Calculations on Al7GaAs8 (space group P-4m2) (+3% (001) biaxial strain) with r2SCAN meta-GGA yield an E(ε) − E(0) of 14.50 meV/atom and a half-trace of the in-plane stress tensor (compression negative) of 3.276 GPa. With MACE-MPA-0 (machine-learned potential), we obtain for cubic BaCl2 (+0.5% strain applied along the [001] axis) an E(ε) − E(0) of 0.104 meV/atom and a uniaxial tensile stress (negative in compression) of 0.193 GPa. Calculations on Cd2GeSiO6 (space group R3) (+0.8% strain applied along the [0001] axis) with PET-OMat-S (machine-learned potential) yield an E(ε) − E(0) of 0.399 meV/atom and a uniaxial tensile stress (negative in compression) of 1.447 GPa. Calculations on ZnLi2OSe (space group P4/mmm) (+2.4% strain applied along the [100] axis) with DFT (PBE) yield an E(ε) − E(0) of 2.043 meV/atom and a uniaxial tensile stress (negative in compression) of 2.203 GPa. Calculations on NbTaLi2O6 (space group R3) (-1.5% strain applied along the [11-20] axis) with MACE-MPA-0 (machine-learned potential) yield an E(ε) − E(0) of 1.347 meV/atom and a uniaxial tensile stress (negative in compression) of -2.637 GPa. Calculations on In3ScO6 (space group R3) (-3% [0001] uniaxial strain, lateral dimensions fixed) with MACE-MPA-0 (machine-learned potential) yield an E(ε) − E(0) of 7.883 meV/atom and a uniaxial tensile stress (negative in compression) of -6.586 GPa. Calculations on WMo3Se4Te4 (space group P-6m2) (+2% biaxial strain in the (0001) plane) with rev-vdW-DF2 (remark: doubtful) yield an E(ε) − E(0) of 9.383 meV/atom. With DFT (PBEsol), we obtain for TiSiC2 (space group P6_3mc) (-1.5% (0001) biaxial strain) an E(ε) − E(0) of 7.105 meV/atom and a half-trace of the in-plane stress tensor (compression negative) of -6.507 GPa. Calculations on TeSe (space group P3221) (+0.8% biaxial strain in the (0001) plane) with PET-OMat-S+D3(BJ) (machine-learned potential) yield an E(ε) − E(0) of 0.317 meV/atom and a half-trace of the in-plane stress tensor (compression negative) of 0.244 GPa. Calculations on Ni4YTb (space group F-43m) (+2% (001) biaxial strain) with PET-OMat-S (machine-learned potential) yield an E(ε) − E(0) of 5.540 meV/atom and a half-trace of the in-plane stress tensor (compression negative) of 2.816 GPa. Calculations on Se (space group P3_121) (+1.2% (0001) biaxial strain) with PBE+D3(BJ) yield an E(ε) − E(0) of 0.137 meV/atom and a half-trace of the in-plane stress tensor (compression negative) of 0.374 GPa. With Tersoff (force field), we obtain for SiGe3 (space group P-4m2) (-3% (001) biaxial strain) an E(ε) − E(0) of 19.87 meV/atom and a half-trace of the in-plane stress tensor (compression negative) of -4.958 GPa. With rev-vdW-DF2, we obtain for Mo4S2SeTe5 (space group P3m1) (+1% strain applied along the [11-20] axis) an E(ε) − E(0) of 0.810 meV/atom and a uniaxial tensile stress (negative in compression) of 1.275 GPa. With SevenNet-0 (machine-learned potential), we obtain for La3Si2 (space group P4/mbm) (-0.5% (110) biaxial strain) an E(ε) − E(0) of 0.274 meV/atom and a half-trace of the in-plane stress tensor (compression negative) of -0.318 GPa. With r2SCAN meta-GGA, we obtain for ZrCo2Si2 (space group I4/mmm) (+1.5% (001) biaxial strain) (remark: doubtful: it includes the strain energy of another functional's geometry) an E(ε) − E(0) of 3.301 meV/atom. Calculations on anhydrite (CaSO4) (+0.8% strain applied along the [100] axis) with r2SCAN meta-GGA yield an E(ε) − E(0) of 0.166 meV/atom and a uniaxial tensile stress (negative in compression) of 1.015 GPa.